DFT results

W diffusion in Ir (bulk)
functional: r2SCAN
remark: this method missed its lab check
excess energy of W on a substitutional site over the most favorable W configuration there: 0.00 eV
energy of substitutional W paired with an Ir-site vacancy, relative to the lowest-energy W state there: 1.58 eV

W diffusion along the Σ3(111)[1-10] symmetric tilt GB in bcc Mo
functional: RPBE
remark: the same calculation in r2SCAN missed its lab check
excess energy of W on a substitutional site over the most favorable W configuration there: 0.00 eV
energy of substitutional W paired with an Mo-site vacancy, relative to the lowest-energy W state there: 1.04 eV
energy penalty for W as an interstitial or interstitialcy relative to its most stable state there: 1.10 eV